DFT results

According to r2SCAN+rVV10, a single Sb adatom on bare InP(110) has a closest P separation at the energetically most favourable adsorption site of 2.59 angstrom, a height h at the preferred adsorption site, above the top atom of the clean surface of 1.01 angstrom, a Bader charge at the most stable site of 0.03 e and an abs(ms) of the adatom from Hirshfeld partitioning, lowest-energy adsorption site of 0.62 μB.